Calculated properties

mercury zinc telluride (Hg$_3$Zn$_2$Te$_5$) (C2, monoclinic), point defect $\mathrm{Cd_{Hg}}$ (site 2 of 2), 1 of 9 replaced
functional: MS1
remark: doubtful: it includes the strain energy of another functional's geometry
substitutional energy: -0.4 eV

Ti-Ag-Al compound TiAg$_2$Al (P4/mmm, tetragonal), (1 1 0) facet, 4.2 Å thick film
functional: GGA-PBEsol
remark: doubtful
spin polarization around the Fermi energy: 0.56 %

Sc-Cu-In compound ScCu$_9$In$_2$ (C2/m, monoclinic)
functional: BEEF-vdW
DOS near E$_F$ (about ±0.4 eV): 0.479 states/eV per atom

Zn3TeSe2 (I212121)
functional: r²SCAN
average distance from Se to its 4 nearest neighbors: 2.520 angstrom

Mn-Pt-Sn compound Mn$_2$Pt$_9$Sn (P4/mmm, tetragonal)
functional: GGA-PBEsol
DOS near E$_F$ (about ±0.4 eV): 0.719 states/eV per atom
spin polarization around the Fermi energy: 30.03 %
maximum local spin moment: 3.747 μB

Ta-Sn compound Ta$_8$Sn (I4/mmm, tetragonal), (1 0 0) facet, 4.9 Å thick film
functional: GGA-PBEsol
DOS near E$_F$ (about ±0.2 eV): 0.847 states/eV per atom

Hf-Zr-Pd compound HfZr$_2$Pd (P4/mmm, tetragonal)
functional: HISS
DOS near E$_F$ (about ±0.4 eV): 0.799 states/eV per atom

cobalt tin fluoride (CoSnF$_6$) (R$\bar{3}$, rhombohedral), (10$\bar{1}$0) facet, 4.5 Å thick film
functional: WC
net spin moment: 0.4 μB per atom

NiAsO$_4$ (I4$_1$md, tetragonal), (1 1 0) facet, 13.2 Å thick film
functional: r²SCAN
surface formation energy: 0.8 J/m²

indium aluminum nitride (InAl$_2$N$_3$) (R3, rhombohedral), point defect $\mathrm{Cd_{Al}}$ (site 2 of 2), 1 of 8 replaced
functional: Hartree-Fock
maximum local spin moment: 0.371 μB

HfTiS2Se2 (Pm), sheet, 2 layers
functional: HSE06+D3
theoretical minimum direct band gap: 0.700 eV

Ru3CoNi2Al6 (I4/mmm), neutral Al-on-Ru antisite (site 2 of 2), 24-atom cell, from the pure elements
functional: MACE-MPA-0 (machine-learned potential)
defect formation enthalpy ΔH$_f$: 1.7 eV

Ta-Mo compound Ta$_3$Mo (Fm$\bar{3}$m, cubic), (1 1 0) facet, 4.6 Å thick film
functional: r²SCAN
mean nearest-neighbour (NN) spacing: 2.639 angstrom
height difference between the highest and lowest nuclei in the film: 2.328 angstrom
shortest interatomic contact: 2.611 angstrom

tantalum ruthenium silicide (Ta$_2$RuSi$_2$) (C2/m, monoclinic)
functional: r2SCAN-L
remark: doubtful: it includes the strain energy of another functional's geometry
enthalpy of formation: -0.5 eV atom⁻¹

Sr-Cu compound SrCu$_3$ (P6$_3$/mmc, hexagonal), (11$\bar{2}$0) facet, 10.4 Å thick film
functional: PET-MAD-S 1.6 (machine-learned potential)
surface formation energy: 1.1 J/m²

Pt4Ag (I4/m), (110) surface, 13.3 Å film
functional: r²SCAN
WF: 5.3 eV

Ta-Rh-In compound Ta$_4$Rh$_5$In (P4/mmm, tetragonal)
functional: MACE-MPA-0 (machine-learned potential)
single-crystal elastic constant C44: 75.46 GPa
polycrystalline Poisson's ratio ν (Hill average): 0.346
v$_L$ (polycrystal): 4.570 km/s
transverse elastic wave velocity in the polycrystal: 2.219 km/s
θ$_D$ from the mean sound velocity: 293.3 K

Ge9Si5 (Cm), neutral Ge vacancy (site 1 of 9), 42-atom cell
functional: r²SCAN
remark: doubtful: the moment doesn't fit the electron count, so bands are partly filled on this k-mesh
total magnetic moment per cell: 1.102 μB
maximum local spin moment: 0.156 μB

Hg$_2$ZnSeTe$_2$ (P3m1, trigonal), neutral point defect $\mathrm{V_{Se}}$, 24-atom simulation cell, with respect to the elemental phases
functional: r²SCAN
defect formation enthalpy ΔH$_f$: 1.5 eV

Ba$_8$SrCa$_3$N$_4$Bi$_4$ (I4/mmm, tetragonal)
functional: r²SCAN
volume: 31 Å³ per atom

hafnium titanium silicide (HfTiSi$_4$) (F222, orthorhombic)
functional: GGA-PBEsol
DOS near E$_F$ (about ±0.4 eV): 0.348 states/eV per atom

Ru-Co-Al compound Ru$_2$Co$_3$Al$_5$ (P4/mmm, tetragonal), neutral point defect $\mathrm{V_{Co}}$ (14-fold site), simulation box of 40 atoms
functional: r²SCAN
average outward breathing displacement of the defect's nearest neighbours: -0.008 angstrom
largest displacement of a host atom: 0.030 angstrom

B2 zirconium cobalt
functional: GGA-PBEsol
remark: not the ground state
DOS near E$_F$ (about ±0.4 eV): 1.093 states/eV per atom
spin polarization around the Fermi energy: -2.36 %
maximum local spin moment: 0.454 μB

Y-Au-Zn compound Y$_2$AuZn (P4/mmm, tetragonal), neutral point defect $\mathrm{Y_{Zn}}$, 32-atom simulation cell, with respect to the elemental phases
functional: GGA-PBEsol
defect formation enthalpy ΔH$_f$: 2.1 eV